Computed values

Sc2CuPd [Fm-3m] / LDA / calculated band gap 0.0 eV
CdPb4Te5 [R-3m] / PBEsol / lowest Γ-point phonon frequency excluding acoustic modes (imaginary reported as negative) 32.66 cm^-1
CuAuCaGe2 [I-4m2] / BLYP / average DOS within approximately ±0.2 eV of the Fermi level 0.334 states/eV per atom
NiPtBaAs2 [I-4m2] / r2SCAN / ΔE_f -0.7 eV per atom